Computed values

Task: estimate the r²SCAN result for HfZr2Pt3Ni3Zn3 (Imm2) (remark: doubtful: the cell and its end members may not have kept one structure).
Answer: alloy formation enthalpy from the F-43m parent compounds HfPtNiZn and ZrPtNiZn 0.035 meV per atom